Calculated properties

ordered Sc0.125Al0.875N [Cm], substitutional iron impurity at the aluminum site, atomically ordered alloy, substitution at the 2a Wyckoff site, 4 neighbouring N atoms, average site–N distance 1.91 Å; HSE06 (remark: less sure for a partly filled d or f shell; a charge may not be stable; the host's gap may be too narrow; this method missed its lab check); charge-state transition level (2+/1+) referenced to the VBM: 0.03 eV; charge-state transition level (2+/1+) under the CBM: 5.35 eV; charge-state transition level (1-/2-) referenced to the VBM: 5.30 eV; charge-state transition level (1-/2-) under the CBM: 0.08 eV
hydrogenated amorphous SiCN with 21 atomic percent hydrogen (simulated as Si46N32C26H28), one H2O molecule, energetically preferred site in one glass model, centered 2.14 Å from the nearest atom of the unperturbed network, closest approach H–N at 2.00 Å, guest at rest; r2SCAN+rVV10 (remark: the glass is a bond-switching model; for the intact gas, which may also react with the glass); net charge of the molecule from Bader analysis: -0.02 e; maximum intramolecular bond distance: 0.982 Å; largest atomic displacement u_max (glass atoms only): 1.32 Å; glass strain energy: 0.01 eV
gaseous In(allyl)2, name: bis(allyl)indium; ωB97X-D3(BJ); E_ZPE: 3.773 eV
CH3N(C)CHCHN(CH2)CH2* → CH2N(CH2)CHCH* + CH3NC* over Ni-terminated δ-Ni2Si (100) (b < a < c); harmonic transition-state theory on rev-vdW-DF2 (remark: this method missed its lab check on barriers); decadic logarithm of the forward rate coefficient in s⁻¹ at 200 °C: 0.2; decadic logarithm of the forward rate coefficient in s⁻¹ at 300 °C: 2.5; decadic logarithm of the forward rate coefficient in s⁻¹ at 400 °C: 4.2; log10 of the backward rate constant in site⁻¹ s⁻¹ at 300 °C and unit coverages: -1.2
non-crystalline In-Ga oxide of metal composition In:Ga = 3:1, Ga atom (neighbours O at 1.85, 1.85 and 1.89 Å; H at 1.65 Å; nearest metal In at 3.33 Å; 1.65 Å from the defect) at an O vacancy holding one H (charge -1; as H on metal; the missing O was bonded to 2 In and 1 Ga; nearest metals In at 2.0 Å, In at 2.0 Å, In at 3.4 Å, In at 3.4 Å and In at 3.5 Å); r2SCAN ΔSCF (remark: not checked against measurements; a learned potential made the glass; metals trap two of the electrons, and in HSE06 such forms are almost never as stable as charge +1; without the cell's charged background, about 0.2 eV higher per unit of positive charge); core-electron binding energy shift ΔCEBE of Ga 2p from the Ga mean in the defect-free film: -0.01 eV
gas-phase reaction NbF5(SMe2) → NbF5 + Me2S; r2SCAN-D4//PBE0-D3(BJ) (remark: not checked against measurements); bond dissociation enthalpy (BDE) at 298 K: 87.3 kJ mol⁻¹
a-Ga-Zn-O (Ga:Zn = 1:1) containing an H_i defect, number of atoms: 162, sample index: 2, Fermi level: CBM, reference: ½H2; HISS (remark: a learned potential made the glass; not checked against measurements; corrected for the glass's own relaxation); min. E_f over sites (charge state +1): 0.03 eV
gaseous PtCl2(CO)2, name: dicarbonyldichloroplatinum; B2GP-PLYP-D3(BJ)//ωB97X-D3(BJ) (remark: not checked against measurements); VIE: 10.15 eV; adiabatic ionisation energy: 9.71 eV; vertical electron affinity (VEA): 1.01 eV; electron affinity (adiabatic): 1.81 eV; first VDE of the corresponding monoanion: 2.88 eV
gas-phase protolysis MoOCl4 + HN(CH3)2 → MoO(N(CH3)2)Cl3 + HCl; transition-state theory with Eckart tunneling on CCSD(T)//ωB97X-D3(BJ) (remark: the same calculation in ωB97M-V missed its lab check on rates; its basis overbinds saddles with such heavy atoms, so the barrier is probably too low); log10(k∞/cm³ molecule⁻¹ s⁻¹) at 100 °C: -17.4; log10(k∞/cm³ molecule⁻¹ s⁻¹) at 200 °C: -16.9; log10(k∞/cm³ molecule⁻¹ s⁻¹) at 300 °C: -16.4; log10(k∞/cm³ molecule⁻¹ s⁻¹) at 400 °C: -16.1
solid Zr(C15H27NSi)(C5H5)(Me) (C15H27NSi has SMILES Cc1c(C)c(C)[c-]([Si](C)(C)[N-]C(C)(C)C)c1C), molecular crystal, space group Pna21, 4 formula units per primitive cell, an ordered model of a disordered crystal; r2SCAN+rVV10//rev-vdW-DF2 (remark: the same calculation in rev-vdW-DF2 missed its lab check on differences between like compounds); electronic energy change on sublimation (no vibrational terms): 129.7 kJ mol⁻¹; heat of sublimation at 298 K (approximated as static energy − 2RT): 124.8 kJ mol⁻¹
amorphous SiO2 with 4.1 OH/nm², band of the rock of CH3 bonded to N (mixed with the symmetric N-C stretch of CH3 bonded to N; Si-N stretch of N bonded to two C and Si; the 5th highest in wavenumber of 6 such; one mode per cell) at the reacting site after the step O-H* + SiMe2(NMe2)2 → O-SiMe(NMe2)2* + CH4, 1.5 nm² surface cell; r2SCAN+rVV10 (remark: not checked against measurements; one small patch, and a learned potential made the glass; the product may have lower forms); surface-normal component of the infrared intensity per cell: 4.3 km/mol
Hf2PbC [P63/mmc]; HSE06 (remark: not checked against measurements); total Fermi surface area, summed over both spins: 23.1 Å⁻²; Fermi velocity averaged over the Fermi surface: 8.66 ×10⁵ m/s; N(EF): 0.327 states/(eV atom)